DFT results

formula, space group, system, method, remark, surface energy [J/m2]
Ta2VC2, #166, "(11-20)-oriented surface, 7.7 Å film", HISS+SOC, doubtful: it includes the strain energy of another functional's geometry, 3.74
IrGaGe2, #63, "(110)-oriented surface, 7.1 Å film", vdW-DF3-opt2, doubtful: it includes the strain energy of another functional's geometry, 1.34
MgLa3Al, #63, "(001)-oriented surface, 8.2 Å film", HSE12, doubtful: it includes the strain energy of another functional's geometry, 0.79
MgRh4Ge6, I-42m, "(001) surface, 13.6 Å film", rev-vdW-DF2, doubtful: it includes the strain energy of another functional's geometry, 1.44
Be2SnGeP4, #82, "(100)-oriented surface, 13.2 Å film", vdW-DF2, doubtful: it includes the strain energy of another functional's geometry, 0.86
BaAgF6, #12, "(010)-oriented surface, 3.8 Å film", GGA-PBEsol, -, 0.18
NiBi2, #205, "(001)-oriented surface, 9.7 Å film", MACE-MPA-0 (machine-learned potential), -, 0.26
AuSn4Sb2, #12, "(100)-oriented surface, 11.9 Å film", MACE-MPA-0 (machine-learned potential), -, 0.24
Be2ZnSe3, #9, "(010)-oriented surface, 5.6 Å film", optB86b-vdW, doubtful: it includes the strain energy of another functional's geometry, 0.66
Pb2CdSe2Te, P-3m1, "(11-20) surface, 8.6 Å film", HSE, -, 0.16
BeZn3Se4, #160, "(11-20)-oriented surface, 3.9 Å film", r²SCAN, -, 0.32
Sc6GeSe2S3, #12, "(010)-oriented surface, 16.8 Å film", HSE, doubtful: it includes the strain energy of another functional's geometry, 0.88
Sc3Cu, #62, "(010)-oriented surface, 8.7 Å film", PET-OMat-S+D3(BJ) (machine-learned potential), doubtful, 1.71
SnSTe, Imma, "(110) surface, 11.1 Å film", HSE, doubtful: it includes the strain energy of another functional's geometry, 0.13
CsC, #62, "(010)-oriented surface, 9.8 Å film", vdW-DF2, doubtful: it includes the strain energy of another functional's geometry, 0.26
RhPdO2 delafossite, -, "(10-10)-oriented surface, 3.5 Å film", HISS, doubtful: it includes the strain energy of another functional's geometry, 2.11
MoCo8, #139, "(100)-oriented surface, 14.9 Å film", MACE-MPA-0 (machine-learned potential), -, 2.67
Sr2TiO3F2, #129, "(100)-oriented surface, 5.6 Å film", SevenNet-l3i5 (machine-learned potential), -, 0.66
Nb2WMoC4, #156, "(11-20)-oriented surface, 7.4 Å film", HSE, doubtful: it includes the strain energy of another functional's geometry, 3.13
Rh5Zn, P4/mmm, "(101) surface, 5.2 Å film", SevenNet-0 (machine-learned potential), -, 1.66
Nb5W3, P4/mmm, "(110) surface, 4.5 Å film", rev-vdW-DF2, doubtful: it includes the strain energy of another functional's geometry, 2.80
Sr2MnO3F, #129, "(100)-oriented surface, 5.7 Å film", MACE-MPA-0 (machine-learned potential), not the ground state, 0.84
Ba2Se3, Cmc21, "(010) surface, 4.4 Å film", MACE-MPA-0 (machine-learned potential), -, 0.21
Ta2MoO6, #136, "(001)-oriented surface, 17.0 Å film", vdW-DF-cx, doubtful: it includes the strain energy of another functional's geometry, 2.52